Calculated properties

formula  space group  case  functional  remark  result  measured
InAl2N2Sb  P3m1  -  PET-OMAD-S (machine-learned potential)  -  elastic constant C11 149.8 GPa; elastic constant C12 84.47 GPa; elastic constant C13 35.71 GPa; elastic constant C33 125.1 GPa; elastic constant C44 -52.26 GPa  -
tetragonal Pd12WMg3  P4/mmm  -  DFT-r2SCAN  -  cell length a 3.912 angstrom; lattice constant c 15.84 angstrom; theoretical density 10.51 g/cc; average nearest-neighbor distance ⟨dNN⟩ 2.742 angstrom; shortest W–X distance (X in the first shell) 2.712 angstrom; longest W–neighbour distance in the first coordination sphere 2.766 angstrom  -
rock-salt NiO  -  +1.6% isotropic strain within the (001) plane  HSEsol  not the ground state  largest local magnetic moment (spin contribution) 1.733 μ_B  unstrained NiO (rock salt, Fm-3m): ordered moment 2 μB (for Ni)
SeO3  R-3c  -  DFT-PBEsol  -  elastic constant C44 190.3 GPa; Poisson's ratio from the Hill-averaged bulk and shear moduli 0.125; polycrystalline P-wave velocity 7.312 km/s; isotropic aggregate VS 4.787 km/s; Debye temperature ΘD from the average sound velocity 731.2 K  -
orthorhombic Ni2Co3Cu  Amm2  -  EAM (force field)  -  atomic volume 11 A^3/atom  -
tetragonal Pd8Hf  I4/mmm  -  r2SCAN+rVV10  -  formation energy -0.5 eV atom⁻¹  -
hexagonal ordered Cd2PdGa0.5Al0.5  P-6m2  -  DFT-r2SCAN  -  theoretical density 8.518 g/cc; average nearest-neighbor distance ⟨dNN⟩ 2.715 angstrom; cell length a 4.403 angstrom; lattice constant c 8.814 angstrom; ⟨dNN⟩ (Cd site, 11-fold coordination) 2.941 angstrom  -
tetragonal SnIn3Pd12  P4/mmm  -  DFT (LDA)  -  density of states within about 0.4 eV of the Fermi energy 0.739 states/eV per atom  -